Simulation summary

Compound, Space group, System, Functional, Ionization potential (IP) [eV]
Sn2ZnO3, C2/m, "(100) slab, 8.9 Å film", HSE06@PBE, 5.49